Computed values

DFT (r2SCAN) run on Cd3Zn2SSe4 (R3m), (11-20) surface, 6.2 Å film finished: computed smallest direct gap = 2.066 eV